Crystal	Space group	Case	Functional	Remark	Formation energy E_f [eV]
Cs5CuSb2	R-3m	neutral Sb-on-Cu antisite, 32-atom cell, from the pure elements	PBEsol	-	-0.36
potassium sodium indium phosphide (K2NaInP2)	C2/c	neutral H_{i} center, 24-atom supercell, referenced to the pure elements	MACE-MPA-0 (machine-learned potential)	-	0.27
Fe2Pt3Ni3	Pmmm	neutral B interstitial, 32-atom cell, from the pure elements	optPBE-vdW	doubtful: it includes the strain energy of another functional's geometry	0.82
LaRhZn11 intermetallic	P-1	neutral V_{Zn} center (next to 2 Rh and 8 Zn), 26-atom supercell, referenced to the pure elements	PBEsol	-	1.45
Ti2Ni intermetallic	I4/mcm	neutral N_{i} center, Ni-rich limit, 24-atom supercell	PET-OMat-S (machine-learned potential)	doubtful: a label or description may not fit the structure that was computed	-2.12
magnesium cadmium zinc selenide (MgCd6ZnSe8)	I-4m2	neutral V_{Se} center (next to 3 Cd and 1 Mg), 32-atom supercell, referenced to the pure elements	HSE06	doubtful: it includes the strain energy of another functional's geometry	3.21
Ge3Si	Cmcm	neutral Si-on-Ge antisite (next to 4 Ge), 32-atom cell, Ge-rich	PBEsol	-	-0.05
Mg1 S2 Se1 Zn2	Cm	neutral V_{Zn} center (next to 2 S and 2 Se), 36-atom supercell, referenced to the pure elements	PBEsol	doubtful	4.01
Cl2 Ge1 Y2	R-3m	neutral Cl_{Ge} center, 35-atom supercell, referenced to the pure elements	rVV10	-	-1.50
Mg2 S1 Te3 Zn2	Pm	neutral V_{Mg} center (next to 4 Te), 32-atom supercell, referenced to the pure elements	HSE06	doubtful: it includes the strain energy of another functional's geometry	4.01
lanthanum platinum palladium phosphide (La2Pt6Pd2P)	Cm	neutral V_{Pt} center (6-fold site), 33-atom supercell, referenced to the pure elements	PBEsol	-	1.25
Cd5 Pb1 S2 Se4	Cm	neutral V_{Cd} center (site 5 of 5), 36-atom supercell, referenced to the pure elements	MACE-MPA-0 (machine-learned potential)	-	1.91
As4 Ga8 P1 Sb3	Cm	neutral Sb_{Ga} center (site 5 of 8), 32-atom supercell, referenced to the pure elements	r²SCAN	-	2.16
Ta4NiAl	P4/mcc	neutral He interstitial, 24-atom cell, from the pure elements	PBEsol	-	3.38
hafnium cobalt silicide (Hf2Co12Si7)	P-6	neutral V_{Hf} center (18-fold site), 42-atom supercell, referenced to the pure elements	r²SCAN	doubtful: the cells may be in different spin or electronic states, so their differences needn't come from the stated change	4.07
titanium vanadium antimonide (TiV5Sb2)	P-4m2	neutral H_{i} center, 32-atom supercell, referenced to the pure elements	MACE-MPA-0 (machine-learned potential)	-	-0.39